| crystal | method | remark | result |
|---|---|---|---|
| Cl on O's site in amorphous In-Ga-Zn oxide (In:Ga:Zn = 3:2:1) | DD-PBE0 | a learned potential made the glass; not checked against measurements | σ(ΔE<sub>rxn</sub>) over sites for filling V_O from ½Cl<sub>2</sub> (q = +2 → +1, E<sub>F</sub> = E<sub>C</sub>) 0.53 eV |
| F on O's site in amorphous Ga-Zn oxide (Ga:Zn = 5:1) | HSE06 (relaxed in HSE06) | a learned potential made the glass; not checked against measurements; the sites that gave a value needn't be typical | σ(ΔE<sub>rxn</sub>) over sites for filling V_O from ½F<sub>2</sub> (q = 0 → +1, E<sub>F</sub> = E<sub>C</sub>) 0.57 eV; σ(ΔE<sub>rxn</sub>) over sites for filling V_O from ½F<sub>2</sub> (q = +2 → +1, E<sub>F</sub> = E<sub>C</sub>) 0.42 eV |